CHCHCHCHCH on the (111) surface of platinum was studied in rev-vdW-DF2, where its shortest bond from adsorbate C to surface Pt equals 2.04 Å and its longest C-C bond length within the adsorbate equals 1.48 Å.